| formula | symmetry | case | functional | remark | result |
|---|---|---|---|---|---|
| host-network oxygen near the interface of a-In3GaZn2O8 covered by a-Al2O3 | - | 2.1 Å into the amorphous Al2O3 from interface 2, total charge +1, reaction: O-H → H on another O, sought towards the channel's middle | HISS | one path at one site in one model; an end point may not be fully relaxed; not checked against measurements | forward barrier 0.84 eV; reverse barrier 0.24 eV; reaction energy (final less initial state) 0.60 eV |
| N on O's site in amorphous In-Ga-Zn oxide (In:Ga:Zn = 1:4:1) | - | at an O site originally bonded to Ga at 1.87 Å, Ga at 2.10 Å, In at 2.18 Å, Fermi level at the conduction band minimum, against ½N2 and ½O2 | r²SCAN | a learned potential made the glass; not checked against measurements, and a related check on crystals missed; one site in one model | formation energy (charge +1) 5.78 eV; formation energy (charge -1) 4.18 eV |
| CoPtO2 | R-3m, #166 | - | RPBE | - | lattice constant a (hexagonal axes) 2.881 Å; lattice constant c (hexagonal axes) 18.009 Å |
| Si(OH)3-N(SiH3)2 + NH3 reaction in water (Si–N bond breaking, silicon nitride cluster model) | - | extra explicit waters: 3, etchant: 1 M, mechanism: associative | LC-ωPBE-D3(BJ)/SMD//B3LYP-D4 | this method missed its lab check; in ωB97M-V/SMD it lies below a neighboring minimum, so is no barrier from that side | Gibbs energy of the second transition state relative to the separated reactants (Si-N breaks, 25 °C) 89.3 kJ/mol |
| a-SiO2 with a surface OH coverage of 4.1 per nm² | - | reaction O-H* + Ru(dmbd)(CO)3 → O-Ru(CO)3(dmbd·H)* (Ru(dmbd)(CO)3 = tricarbonyl(2,3-dimethylbutadiene)ruthenium) at a full inhibitor layer of trimethoxy(propyl)silane (bound by Si(nPr)(OMe)3 + H* → SiC5H13O2* + CH4O; 2.8 per nm²), less one molecule per cell,, surface cell area 1.45 nm² | HSE06-D3(BJ)//r2SCAN+rVV10 | not checked against measurements; an unconfirmed saddle; one patch of a glass that a learned potential made; the slab has a lower form | transition-state energy (relative to the separated reactants) 1.22 eV; activation barrier (from the adsorbed state) 2.15 eV |
| a free-standing (111) film of 3 cation layers cut from polar orthorhombic (Pca21) ZrO2 | - | polar axis c, with 4 H2O taken up on each face and 1 × (H⁺ taken off on the positive face and H⁺ added on the negative face) per 46 Å² cell | LDA on r2SCAN+rVV10 geometries | not checked against measurements; some molecules are loosely bound and turn easily; sensitive to the arrangement of H | vacuum level at the polarization's positive face minus that at its negative face 0.56 eV |
| amorphous hydrogenated carbon (a-C:H) containing 36 at.% hydrogen (C96H54 model) | - | one H2O molecule, at one cell's bottleneck, in a ring of 28 C atoms, centred 1.41 Å from the nearest atom of the undisturbed glass, closest contact H to C 1.91 Å, at the transition state | r2SCAN+rVV10 | the glass is a bond-switching model; for the intact gas, which may also react with the glass | harmonic wavenumber of the guest with the glass held still (highest mode) 3770 cm-1; harmonic wavenumber of the guest with the glass held still (2nd highest mode) 3560 cm-1; harmonic wavenumber of the guest with the glass held still (3rd highest mode) 1590 cm-1; harmonic wavenumber of the guest with the glass held still (4th highest mode) 580 cm-1; harmonic wavenumber of the guest with the glass held still (5th highest mode) 400 cm-1; harmonic wavenumber of the guest with the glass held still (6th highest mode) 330 cm-1 |
| a-Al2O3 with a surface OH coverage of 7.2 per nm² | - | reaction CF3COOH → O2CCF3* + H*, surface cell area 1.11 nm² | optB88-vdW//r2SCAN+rVV10 | r2SCAN+rVV10 missed its lab check on barriers; one patch of a glass that a learned potential made; other bonds change too; the slab has a lower form | activation barrier (from the adsorbed state) 0.12 eV; transition-state energy (relative to the separated reactants) -1.27 eV |
| single helium atom on a pristine suspended single-layer 1H-MoS2 membrane | - | - | RPBE-D3(0) on r2SCAN+rVV10 geometries | r2SCAN+rVV10 missed its lab check on the few such cases measured | adsorption energy (in its physisorption well, negative if bound) -0.022 eV |
| wurtzite-type CoO(0001) surface with a bridging OH coverage of 5.7 nm⁻² (model of the native oxide of Co) | - | HfCl4 adsorbed on a full inhibitor layer of acetic acid (bound by AcOH + OH* → C2H3O2* + H2O; 5.7 per nm²), 1.40 nm² supercell, gas pressure 10 Pa | transition-state theory on rev-vdW-DF2//r2SCAN+rVV10 | not checked against measurements; this method nearly closes the oxide's gap; with estimated vibrations | log10 of the equilibrium fractional coverage by the intact molecule, ignoring reactions (250 °C) -11.7 |
| the first intermediate in the aqueous cleavage of the Si-O bond of SiF3-OSi(CH3)3 (a cluster model of a silylated oxide or low-k film) by H3PO4 | - | 3 further explicit waters, etchant at 1 mol/L, associative path; at this point: adduct | ωB97M-V/SMD//B3LYP-D4 | - | Si-O Wiberg bond order (bond to the leaving group) 0.72; intrinsic atomic orbital charge on the central Si 2.00 e; intrinsic atomic orbital charge on the leaving O -1.00 e |
| wurtzite GaN | - | O_{N}, charge +1, atom: N with 4 Ga at 1.92 to 1.96 Å, 3.2 Å from the defect | PBEsol ΔSCF on r2SCAN geometries | such values missed their lab check | core-level N 1s binding-energy shift (relative to the perfect crystal) 0.48 eV |
| gaseous GaC3H7S2, the monomer of Ga2(C2H4S2)2(Me)2 (C2H4S2 has SMILES [S-]CC[S-]) | - | from the crystal with space group P-1, 1 formula unit per primitive cell | rev-vdW-DF2 | a free molecule has an imaginary mode | dipole moment 0.12 D |
| Ti(NH3)Br4* → Ti(HBr)(NH2)Br3* on N/Ti-terminated TiN(100) | - | - | optB88-vdW//rev-vdW-DF2 | the same calculation in rev-vdW-DF2 missed its lab check; further bonds break past the saddle | activation barrier from the adsorbed reactant 1.49 eV |
| monoclinic HfO2 | P21/c | Ti on Hf's site next to interstitial H, charge 0, spin 1/2, about C1 symmetry, nucleus: O with 1 H at 1.80 Å, 2 Hf at 2.05 to 2.11 Å and 1 Ti at 2.09 Å, 2.09 Å from the atom with the most spin | DD-PBE0 on HSE06 geometries | - | isotropic ¹⁷O hyperfine coupling a 3.27 MHz; axial ¹⁷O hyperfine coupling b (A∥ = a + 2b) -1.83 MHz; quadrupole coupling eQVzz/h of ¹⁷O -1.05 MHz; net spin on the atom (in its Voronoi cell) 0.013 electrons |
| the aqueous cleavage of the Ge-Si bond of GeH2(SiH3)-SiH3 (a cluster model of SiGe) by NH2O⁻ | - | 3 further explicit waters, etchant at 1 mol/L, direct path with no adduct | ωB97M-V/SMD//B3LYP-D4 | this method missed its lab check; ωB97M-V's barriers for Ge and SiGe are far above those from measured etch rates | gas-phase electronic part of the Gibbs energy barrier at 25 °C 36.6 kJ/mol; continuum solvation part of the Gibbs energy barrier at 25 °C 47.9 kJ/mol; zero-point part of the Gibbs energy barrier at 25 °C -7.2 kJ/mol; thermal enthalpy part of the Gibbs energy barrier at 25 °C 2.4 kJ/mol; entropic (-TΔS) part of the Gibbs energy barrier at 25 °C 46.5 kJ/mol |
| S in place of one Si atom in the top plane of the Si-terminated NiSi2(111) surface | - | - | rev-vdW-DF2 | this method missed its lab check on pure metals | substitution energy (S taken from gaseous H2S minus H2, Si returned to solid Si) -0.22 eV; segregation energy (from the like site 4.6 Å deep, negative if this site is favored) -1.27 eV |
| MgAl2O4 spinel | Fd-3m, #227 | Cr_{Al} | DD-RSH-CAM | - | distance from the Cr atom to its nearest neighbour, O (charge +3) 1.73 Å; displacement of the Cr atom from the lattice site (charge +3) 0.02 Å; distance from the Cr atom to its nearest neighbour, O (charge +1) 1.89 Å; displacement of the Cr atom from the lattice site (charge +1) 0.00 Å; distance from the Cr atom to its nearest neighbour, O (charge 0) 1.97 Å; displacement of the Cr atom from the lattice site (charge 0) 0.00 Å |
| bare β-Si3N4 (0001) surface | - | surface Si atom (bonded to 3 N, and to Br of the adsorbate; 0.3 Å below the adsorbate-free surface's top heavy atom) beside intact adsorbed HBr, θ = 0.67 nm⁻² | r2SCAN on r2SCAN+rVV10 geometries | the surface is metastable, as it has a lower form; at best metastable, as a reacted form is lower | Bader charge of Si (ground state) 2.93 e; Bader charge of Si (with the core hole, counting its charge) 2.67 e |
| gaseous GaMe3(AsH3) | - | name: (arsine)trimethylgallium | B2GP-PLYP-D3(BJ)//ωB97X-D3(BJ) | not checked against measurements | vertical ionization energy 9.00 eV; adiabatic ionization energy 7.97 eV |
| clean (2×2)-reconstructed GaAs(111)A surface | - | neutral C atom on As's site, 1.66 nm² supercell | r2SCAN+rVV10 | a carrier lies partly on the slab's underside | mean length of the C atom's bonds to the host (in the second atomic layer (a fourfold site)) 2.02 Å; mean length of the C atom's bonds to the host (in the second atomic layer (a threefold site)) 1.95 Å; mean length of the C atom's bonds to the host (in the fourth atomic layer) 2.03 Å; mean length of the C atom's bonds to the host (in the sixth atomic layer) 2.03 Å |
| the gas-phase dissociation SnEtCl2 → SnCl2 + C2H5 | - | - | B2GP-PLYP-D3(BJ)//ωB97X-D3(BJ) | not checked against measurements | bond dissociation energy at 0 K 0.81 eV |
| Cu(111) (clean surface) | - | reaction SiH2(NEt2)2 → SiH(NEt2)2* + H* (SiH2(NEt2)2 = bis(diethylamino)silane), surface cell area 1.48 nm² | RPBE//r2SCAN+rVV10 | not checked against measurements | reaction energy (from the separated reactants to the adsorbed products, with the surface annealed) 0.59 eV |
| ordered Sc0.125Al0.875N | Cm, #8 | Cr_{Sc}, ordered alloy, chemical potentials referenced to the elemental phases | rev-vdW-DF2 with HSE06 band edges | not checked against measurements | formation energy with Fermi level in mid gap 2.70 eV; most stable charge with Fermi level in mid gap 1 e |
| gas-phase reaction SiCl(CH3)3 + C6H5OH → Si(CH3)3(OC6H5) + HCl | - | second reactant: a molecular model of a phenolic hydroxyl; surface modeled: an oxidised carbon mask, or a resist | PW6B95-D3(BJ)//ωB97X-D3(BJ) | not checked against measurements | activation enthalpy at 298 K (from separated reactants, singlet path) 108.3 kJ/mol |
| solid Ir(C15H26P)(CO) (C15H26P has SMILES CCP(CC)CC[c-]1c(C)c(C)c(C)c1C) | - | crystal of discrete molecules packed in P21/c, 4 f.u. in the primitive cell | rev-vdW-DF2 | - | mean Ir-C bond length 2.215 Å; mean Ir-P bond length 2.233 Å; shortest intermolecular C-H contact 2.59 Å; shortest intermolecular O-H contact 2.37 Å; shortest intermolecular H-H contact 2.16 Å; shortest intermolecular Ir-C contact 4.20 Å |
| hydroxylated hexagonal La2O3(0001), with 10.0 OH per nm² | - | etch step *La + *OH + HBr(g) → *La-Br + H2O(g) (HBr turning OH into H2O), 1.20 nm² cell | transition-state theory on ωB97M-V//r2SCAN+rVV10 | not checked against measurements; a higher saddle may lie on the way; a lower path may exist; the products lie above the transition state; the saddle covers only a later part of the step; the saddle may be that of another motion; the surface has many forms, and lower ones may exist; the surface is metastable, as it has a lower form | log10 of the rate constant of crossing the barrier in s⁻¹ (from the start of the path, 25 °C) -0.9; log10 of the rate constant of crossing the barrier in s⁻¹ (from the start of the path, 250 °C) 5.1; log10 of the rate constant of crossing the barrier in s⁻¹ (from the start of the path, 600 °C) 8.3 |
| Si–H bond scission by OH⁻(aq) in the SiGe model cluster Si(GeH3)(OH)2–H | - | extra explicit waters: 3, etchant: 1 M, mechanism: associative | DLPNO-CCSD(T)/CBS//B3LYP-D4 plus ωB97M-V/SMD solvation | this method missed its lab check; the change with temperature is unreliable | log10 of the Eyring rate per bond in s⁻¹ (80 °C, 1 mol/L of etchant) 4.7 |
| La,Nb-codoped polar orthorhombic HfO2 (Pca2₁) with 6.25% La and 6.25% Nb on the cation sites | - | film orientation (001), biaxial strain 0%, alloy model: one Hf28La2Nb2O64 SQS, domain state: single, tensor axes: 1 = long axis, 3 = P direction from the fluorite reference | r2SCAN+rVV10 | not checked against measurements | piezoelectric constant d33,f of a clamped film (along its normal) -4.33 pm/V |
| gas-phase DEA channel AsH2(CF3) + e⁻ → AsH2 + CF3⁻ | - | - | r2SCAN-D4//ωB97X-D3(BJ) | not checked against measurements | thermochemical threshold energy at 0 K 1.02 eV |
| F-covered Ru(0001) (1.0 F atoms per nm² on the terrace) | - | etch step *RuF4 + *F → RuF5(g) (the Ru is an adatom, and takes F from the terrace), 1.01 nm² supercell | RPBE//r2SCAN+rVV10 | not checked against measurements; other bonds change too; the open-shell product is less sure | desorption energy of the gaseous product 2.94 eV; desorption energy of the gaseous product (from its lowest adsorbed form found) 2.71 eV |
| the reaction Co(EtCp)* → Co(cyclo[C(CHCH3)CHCHCHCH])* + H* on Si-terminated CoSi2(111) | - | - | harmonic transition-state theory on RPBE//rev-vdW-DF2 | - | log10 of the forward rate constant in s⁻¹ (200 °C) 2.7; log10 of the forward rate constant in s⁻¹ (300 °C) 4.5; log10 of the forward rate constant in s⁻¹ (400 °C) 5.8; log10 of the backward rate constant in s⁻¹ (300 °C, per site at unit coverages) 6.9 |